Task: estimate the DFT-PBEsol result for trigonal As4 Si3 (space group P31c, No. 159) (ε_biax = -3.6% in the (0001) plane).
Answer: calculated energy gap 0.2 eV

As measured, ZrSe2 (P-3m1) has a density of 5.47 g/cm³ and a = 3.79, c = 6.18 Å (CdI2 type).
Task: estimate the PBE+D3(BJ) result for ZrSe2 (space group P-3m1).
Answer: density ρ 5.672 g/cm³, mean distance to the closest neighbouring atom 2.686 Å, a 3.737 Å, c-axis lattice parameter 6.033 Å and mean Zr-site bond distance (CN = 6) 2.686 Å

Q: What does GLLB-SC give for tetragonal Al2 Ga5 In1 N8 (space group I4̄m2, No. 119)?
A: The mh* (harmonic average over directions) is 0.557 mₑ.

Q: What does DFT-PBE give for LaRh2As2 (space group P4/nmm) (-0.75% biaxial strain in the (001) plane)?
A: The atomic volume is 19 Å³/atom.

Q: What does RPBE give for cubic perovskite BaZrO₃ (uniaxially strained by +1% along [111])?
A: The energy difference ΔE with respect to the unstrained lattice is 0.950 meV per atom and the stress along the uniaxial loading direction (positive for tension) is 2.035 GPa.

Q: What does DFT-r2SCAN give for rhombohedral Na1 S2 Yb1 (space group R3̄m, No. 166) (uniaxially strained by -2% along [0001])?
A: The strain averaged over the two transverse directions is 0.370 %.

Q: What does SCAN give for monoclinic ordered MoSe₀.₂₅Te₁.₇₅ (space group Pm, No. 6) (ε_biax = -1.6% in the (001) plane)?
A: The mh* (harmonic average over directions) is 0.773 mₑ.

Q: What does DFT-PBEsol give for tetragonal Al7 Pb1 (space group P4/mmm, No. 123)?
A: The density ρ is 4.477 g/cm³, the mean distance to the closest neighbouring atom is 2.865 Å, the a is 6.066 Å, the c-axis lattice parameter is 3.993 Å and the mean Pb-site bond distance (CN = 12) is 3.045 Å.

In experiments on unstrained SrTaNO2 (I4/mcm), the band gap is 2.1 eV.
Task: estimate the HSE06+D3(BJ) result for perovskite SrTaNO₂ (ε_biax = +4.5% in the (100) plane).
Answer: calculated smallest direct gap 1.850 eV

Task: estimate the DFT-PBEsol result for Zr3Si3N8 (space group P-6).
Answer: electron band mass 0.46 mₑ

Task: estimate the DFT-PBEsol result for tetragonal Ir2 Ru1 Si6 (space group I4/mmm, No. 139).
Answer: atomic volume 15 Å³/atom

Q: What does DFT-PBEsol give for rhombohedral Al3 As2 Ga2 P3 (space group R3m, No. 160)?
A: The ΔHf is -0.4 eV/atom.

Task: estimate the r²SCAN+rVV10 result for a sheet of Sn2SiGeSe8 (+2.4% biaxial strain in its plane).
Answer: electron affinity χ 5.9 eV

Task: estimate the SevenNet-l3i5 (machine-learned potential) result for tetragonal F2 Nb1 Se1 (space group P4/mmm, No. 123) (remark: without LO-TO splitting).
Answer: highest Γ-point phonon frequency 474 cm^-1

Q: What does PET-OMat-S (machine-learned potential) give for Co6TiSiGe5 (space group P6mm) (at 5 GPa)?
A: The atomic volume is 12 Å³/atom.

Task: estimate the DFT-PBE result for orthorhombic Fe1 Ni1 Si2 (space group Pmn2₁, No. 31) (remark: doubtful).
Answer: average DOS within approximately ±0.2 eV of the Fermi level 0.148 states/eV per atom

Task: estimate the DFT-r2SCAN result for rhombohedral N2 Nb1 Ti1 (space group R3̄m, No. 166).
Answer: atomic volume 10 Å³/atom

Task: estimate the PBE+D3(BJ) result for Si2N2O (space group Cmc21) (-1% uniaxial strain along [001]).
Answer: calculated energy gap 5.1 eV

Q: What does PBEsol+D3(BJ) give for monoclinic Al3 As3 In1 N1 (space group Cm, No. 8) (ε_biax = +3% in the (001) plane)?
A: The calculated energy gap is 0.4 eV.

Q: What does PET-OMAD-S (machine-learned potential) give for rhombohedral Al1 As1 Ga1 Sb1 (space group R3m, No. 160) (+1.5% strain along the [0001] axis, no transverse cell relaxation)?
A: The energy difference ΔE with respect to the unstrained lattice is 1.947 meV per atom and the stress along the uniaxial loading direction (positive for tension) is 1.608 GPa.

Q: What does DFT-PBEsol give for CuAlCr4S8 (space group F-43m) (at 3 GPa)?
A: The total magnetic moment per atom is 0.9 Bohr magnetons per atom.

Task: estimate the DFT-r2SCAN result for rhombohedral Cr3 F12 Rb2 Tl1 (space group R3̄m, No. 166).
Answer: calculated gap between occupied and unoccupied bands at the sampled k-points (may overestimate the band gap, reported as 0 below 0.1 eV) 1.96 eV

Task: estimate the BLYP result for orthorhombic Al3 As1 P1 Sb1 (space group Imm2, No. 44).
Answer: atomic volume 26 Å³/atom

Q: What does DFT-PBE give for cubic ReO₃ (space group Pm3̄m, No. 221)?
A: The Fermi-surface average of vF is 8.545 10⁵ m/s.

Task: estimate the DFT-PBEsol result for rhombohedral Li1 O1 Sb1 Te1 (space group R3m, No. 160).
Answer: atomic volume 19 Å³/atom

Task: estimate the DFT-PBE result for orthorhombic Fe2 Ni3 Pt3 (space group Pmm2, No. 25) ((001) in-plane biaxial strain of +2.4%, no out-of-plane cell relaxation).
Answer: average DOS within approximately ±0.2 eV of the Fermi level 0.823 states/eV per atom, spin polarization near EF -56.91 %, largest atomic spin magnetic moment 3.113 μ_B, energy difference ΔE with respect to the unstrained lattice 19.75 meV per atom and mean in-plane stress σ∥ (positive = tensile) 9.666 GPa

Q: What does DFT-PBEsol give for rhombohedral Si2 Ta1 Ti1 (space group R3̄m, No. 166)?
A: The ΔHf is -0.3 eV/atom.

Q: What does DFT-PBEsol give for orthorhombic Cl1 F2 Mn2 N1 (space group Pmmm, No. 47) (remark: not the ground state)?
A: The density ρ is 4.441 g/cm³, the mean distance to the closest neighbouring atom is 2.024 Å, the a is 2.954 Å, the unit-cell edge length b is 3.846 Å, the c-axis lattice parameter is 6.495 Å and the mean Mn-site bond distance (CN = 4) is 1.931 Å.

Q: What does r²SCAN+rVV10 give for Sn5C4Ge (space group R3m)?
A: The atomic volume is 18 Å³/atom.

Q: What does PBE+U give for orthorhombic Cs1 F6 Ga1 Ni1 (space group Imma, No. 74)?
A: The atomic volume is 16 Å³/atom.

Task: estimate the DFT-r2SCAN result for monoclinic As5 In6 P1 (space group Cm, No. 8) (remark: doubtful: the gap is so narrow that the bands may be inverted).
Answer: mh* (harmonic average over directions) 0.046 mₑ

Task: estimate the PBE+D3(BJ) result for tetragonal Al1 La1 S3 (space group I4̄m2, No. 119).
Answer: calculated smallest direct gap 0.289 eV